DFT results

Compound	Symmetry	Case	Functional	Remark	Result
MgZn4Se5	I-4, tetragonal	(100)-oriented surface	r²SCAN	-	surface energy per unit area 0.55 J m⁻²
Si0.78125Ge0.1875Sn0.03125/Si0.0625Ge0.9375 on Si(001)	-	-	HSE06 + SOC	-	conduction band offset ΔE_c (positive if lower in Si0.78125Ge0.1875Sn0.03125) 0.308 eV; valence band offset ΔE_v (positive if lower in Si0.0625Ge0.9375) -0.653 eV; calculated E_g(Si0.78125Ge0.1875Sn0.03125) 0.843 eV; calculated E_g(Si0.0625Ge0.9375) 0.498 eV
Nb2CS2 homobilayer	-	-	r2SCAN+rVV10	this method failed a lab check: work of separation	work of separation W_sep 0.381 J m⁻²
AgHf2(PO4)3	R-3c	-	r²SCAN	-	shear modulus G 50 GPa; Young's modulus of elasticity 132 GPa
cubic ZrIr3 (110) on a tetragonal Bi2O2Se (103) substrate	-	-	r2SCAN+rVV10	this method failed a lab check: work of separation	W_sep 2.37 J m⁻²
rhombohedral MgAl2Se4 (0001)/cubic Ag2O (100) stack	-	-	r2SCAN+rVV10 with HSE06 band edges	-	valence band offset ΔE_v (positive if lower in Ag2O) -0.593 eV; conduction band offset ΔE_c (positive if lower in Ag2O) 0.335 eV
defect chalcopyrite ZnAl2Te4 (100)/cubic GaAs (110) stack	-	-	r2SCAN+rVV10 with HSE06 band edges	-	valence band offset ΔE_v (positive if lower in GaAs) -0.899 eV; conduction band offset ΔE_c (positive if lower in GaAs) -0.00853 eV
chalcopyrite BeSnAs2	-	-	r2SCAN+rVV10	-	shear modulus G 47 GPa; Young's modulus of elasticity 115 GPa
cubic HfN (100) on a tetragonal MgF2 (100) substrate	-	-	r2SCAN+rVV10	-	minimum interfacial distance 2.12 angstrom; interface dipole -1.42 eV
orthorhombic NiSi (001) on a grossite CaAl4O7 (110) substrate	-	-	r2SCAN+rVV10	this method failed a lab check: work of separation	W_sep 1.89 J m⁻²
α-Al (111) on a rhombohedral BaSnF6 (11-20) substrate	-	-	r2SCAN+rVV10	this method failed a lab check: work of separation	W_sep 0.274 J m⁻²
monolayer antimonene on ZrC(100)	-	-	r2SCAN+rVV10	the sheet didn't stay whole	rigid work of separation 1.20 J m⁻²; WF of the contact 4.13 eV; shift of the vacuum level caused by the 2D overlayer 0.212 eV
trigonal MgCl2 (0001)/rhombohedral RbNdO2 (0001) stack	-	-	r2SCAN+rVV10 with HSE06 band edges	4f levels left out	valence band offset ΔE_v (positive if lower in RbNdO2) -6.26 eV; conduction band offset ΔE_c (positive if lower in RbNdO2) -4.05 eV
tetragonal BaHfN2 (001) on a cubic Ge (110) substrate, fit 2	-	-	r2SCAN+rVV10	-	W_sep 0.611 J m⁻²; minimum interfacial distance 3.61 angstrom; interface dipole -2.79 eV
hexagonal InGaO3 (0001)/monoclinic MnPS3 (001) stack	-	-	r2SCAN+rVV10 with HSE06 band edges	-	valence band offset ΔE_v (positive if lower in MnPS3) -0.626 eV; conduction band offset ΔE_c (positive if lower in MnPS3) -0.317 eV
face-centered cubic Pt (111)/tetragonal Ba2OTe (001), fit 2	-	-	r2SCAN+rVV10 with HSE06 band edges	this method failed a lab check: a barrier's change between two metals on one substrate	Schottky barrier Φ_n 0.609 eV; Schottky barrier Φ_p 1.81 eV
tetragonal NaMgAs (001) on a cubic ZnGa2O4 (100) substrate	-	-	r2SCAN+rVV10	-	minimum interfacial distance 2.31 angstrom; interface dipole -2.35 eV
bilayer with PtSeTe on top of W0.75Mo0.25Te2	-	-	HSE06 with r2SCAN's spin-orbit shift	-	calculated E_g(W0.75Mo0.25Te2) 1.22 eV; calculated E_g(PtSeTe) 1.13 eV
amorphous Nd0.9Zr0.1O1.13N0.28/GaN heterojunction	-	-	dielectric-dependent PBE0	a learned potential made the glass; 4f levels left out	calculated electronic band gap of the insulating layer 3.56 eV
tetragonal Ba4As2O (001)/rhombohedral NaN3 (01-12) stack	-	-	r2SCAN+rVV10 with HSE06 band edges	-	valence band offset ΔE_v (positive if lower in NaN3) 2.96 eV; conduction band offset ΔE_c (positive if lower in NaN3) -1.14 eV
Fm-3m TiN(100) on Cmcm TlI(001)	-	-	r2SCAN+rVV10	-	minimum interfacial distance 3.14 angstrom; interface dipole -0.604 eV
I4/mcm SrS2(001) on F-43m CdSe(100)	-	-	r2SCAN+rVV10 with HSE06 band edges	-	valence band offset ΔE_v (positive if lower in CdSe) 1.05 eV; conduction band offset ΔE_c (positive if lower in CdSe) 2.04 eV
P63/mmc PtSb(10-10) on R-3c Zr3O(10-11)	-	-	r2SCAN+rVV10	-	W_sep 3.14 J m⁻²; minimum interfacial distance 2.56 angstrom; ΔΦ (PtSb relative to Zr3O) 1.44 eV
Ga0.3125Al0.6875As–Ge heterointerface on a (110) GaAs substrate	-	-	HSE06 + SOC	-	valence band offset ΔE_v (positive if lower in Ge) -1.04 eV; calculated E_g(Ga0.3125Al0.6875As) 1.95 eV; calculated E_g(Ge) 0.711 eV